We ran LDA on SrLaCu$_{2}$As$_{2}$ in P$\bar{3}$m1 and found that its density of states within about 0.2 eV of the Fermi level is 0.355 states/eV per atom.
When Re6AlGe in Pm-3 is calculated with PBEsol, the density of states within about 0.2 eV of the Fermi level is 0.797 states/eV per atom, the shear modulus (Hill average) is 75.31 GPa, the Young's modulus (Hill average) is 209.0 GPa, the elastic constant C11 is 507.8 GPa, the elastic constant C12 is 210.9 GPa and the elastic constant C44 is 46.06 GPa.
When ordered TiSi$_{0.5}$Sn$_{0.5}$ in I$\bar{4}$m2 is calculated with r2SCAN, the density of states within about 0.2 eV of the Fermi level is 0.768 states/eV per atom, the mean Fermi velocity is 3.178 10⁵ m/s, the Drude plasma energy (mean over directions) is 4.024 eV, the Drude plasma energy (in the basal plane) is 3.817 eV, the Drude plasma energy (along c) is 4.411 eV and the resistivity times mean free path, ρλ (mean over directions) is 12.86 10⁻¹⁶ Ω m².
We ran HSE06 on Si$_{2}$Te in Cmcm (at 8 gigapascals) and found that its density of states within about 0.2 eV of the Fermi level is 0.134 states/eV per atom.
We ran HSE06 on TaW$_{5}$ in Cmmm ([001] axis strained uniaxially by -3.6%) and found that its density of states within about 0.2 eV of the Fermi level is 0.255 states/eV per atom, its energy relative to the unstrained cell is 25.68 meV/atom and its uniaxial stress, positive in tension is -14.22 GPa.
We ran LAK on Ta$_{2}$AlC MAX phase in P6$_{3}$/mmc (ε$_{biax}$ = -2% in the (11$\bar{2}$0) plane) and found that its density of states within about 0.2 eV of the Fermi level is 0.276 states/eV per atom.
When Ga$_{5}$N$_{4}$As in Imm2 (cell parameters taken from Al$_{5}$N$_{4}$As) is calculated with HISS, the density of states within about 0.2 eV of the Fermi level is 0.035 states/eV per atom.
When MgTiAu$_{4}$ in Cmmm is calculated with rMS-RPBEl, the density of states within about 0.2 eV of the Fermi level is 0.346 states/eV per atom.
We ran OFR2 on Cu$_{3}$AsS$_{4}$ in P$\bar{4}$3m ([110] axis strained uniaxially by +1%) and found that its density of states within about 0.2 eV of the Fermi level is 0.318 states/eV per atom, its energy relative to the unstrained cell is 0.452 meV/atom and its uniaxial stress, positive in tension is 0.707 GPa.
When CaLaPt$_{2}$As$_{2}$ in P$\bar{3}$m1 is calculated with PBEsol, the density of states within about 0.2 eV of the Fermi level is 0.347 states/eV per atom, the shear modulus (Hill average) is 38.25 GPa, the Young's modulus (Hill average) is 101.1 GPa, the elastic constant C11 is 200.4 GPa, the elastic constant C12 is 124.0 GPa and the elastic constant C13 is 47.41 GPa.
We ran r2SCAN on Hf$_{8}$Pd in I4/mmm and found that its density of states within about 0.2 eV of the Fermi level is 1.138 states/eV per atom.
We ran r2SCAN on La$_{2}$AlSi in Pmc2$_{1}$ and found that its density of states within about 0.2 eV of the Fermi level is 0.920 states/eV per atom.
We ran LDA on ZrRh2 in Fd-3m (on the lattice of ZrCo2) and found that its density of states within about 0.2 eV of the Fermi level is 0.859 states/eV per atom.
We ran HSE12 on WMoPt2 in Cmmm and found that its density of states within about 0.2 eV of the Fermi level is 0.545 states/eV per atom and its mean Fermi velocity is 4.527 10⁵ m/s.
When Pt$_{8}$AgAu in P2/m is calculated with PBEsol, the density of states within about 0.2 eV of the Fermi level is 1.388 states/eV per atom, the shear modulus (Hill average) is 62.98 GPa, the Young's modulus (Hill average) is 174.5 GPa, the Poisson's ratio (Hill average) is 0.385, the longitudinal speed of sound in a polycrystal is 4.086 km/s and the transverse speed of sound in a polycrystal is 1.765 km/s.
When Hf$_{4}$N in Pm$\bar{3}$m (-2.25% axial strain along [001] at fixed cross-section) is calculated with revTPSS, the density of states within about 0.2 eV of the Fermi level is 0.844 states/eV per atom, the energy relative to the unstrained cell is 7.491 meV/atom and the uniaxial stress, positive in tension is -6.269 GPa.
We ran r2SCAN+SOC on TaNbCSn in P$\bar{3}$m1 (cell parameters taken from VNbCSn) and found that its density of states within about 0.2 eV of the Fermi level is 0.370 states/eV per atom.
We ran r2SCAN on Ag$_{2}$Cu$_{3}$ in C2/m and found that its density of states within about 0.2 eV of the Fermi level is 0.273 states/eV per atom, its Drude plasma energy (mean over directions) is 8.958 eV and its resistivity times mean free path, ρλ (mean over directions) is 7.675 10⁻¹⁶ Ω m².
We ran PBEsol on PtCu2 in Fm-3m (on the lattice of PtAl2) and found that its density of states within about 0.2 eV of the Fermi level is 0.477 states/eV per atom and its mean Fermi velocity is 3.270 10⁵ m/s.
We ran LDA on MnAu2Ga in Fm-3m and found that its density of states within about 0.2 eV of the Fermi level is 0.386 states/eV per atom, its mean Fermi velocity is 7.749 10⁵ m/s, its spin polarisation near the Fermi level is -14.28 % and its largest spin moment on one atom is 3.506 μB.
When VSnS$_{3}$Se in P3m1 is calculated with r2SCAN+D3(BJ), the density of states within about 0.2 eV of the Fermi level is 0.249 states/eV per atom, the spin polarisation near the Fermi level is 87.41 % and the largest spin moment on one atom is 1.304 μB.
We ran LDA on ScRhAu$_{2}$ in P4/mmm and found that its density of states within about 0.2 eV of the Fermi level is 0.164 states/eV per atom, its shear modulus (Hill average) is 76.11 GPa, its Young's modulus (Hill average) is 201.9 GPa, its elastic constant C11 is 284.7 GPa, its elastic constant C12 is 147.9 GPa and its elastic constant C13 is 151.8 GPa.
We ran r2SCAN+rVV10 on FePtCu$_{2}$ in P4mm (cell parameters taken from FeNiCu$_{2}$) and found that its density of states within about 0.2 eV of the Fermi level is 0.504 states/eV per atom, its mean Fermi velocity is 5.542 10⁵ m/s, its spin polarisation near the Fermi level is -35.94 % and its largest spin moment on one atom is 2.900 μB.
We ran r2SCAN-L on W$_{6}$SiAs in Pm$\bar{3}$ (cell parameters taken from V$_{6}$SiAs) and found that its density of states within about 0.2 eV of the Fermi level is 0.410 states/eV per atom.